Simulation summary

When the reaction W(CO)6 → W(CO)5* + CO* at a full inhibitor layer of butanethiol (bound by BuSH → C4H9S* + ½ H2; 5.6 per nm²), less one molecule per cell, on clean TiN(100) (cell footprint 1.78 nm²) is calculated with r2SCAN+rVV10 (remark: an unconfirmed saddle; the reference layer relaxed to a lower form), the W–C distance between the reacting atoms in the transition state is 2.38 Å and the C–Ti distance between the reacting atoms in the transition state is 3.40 Å.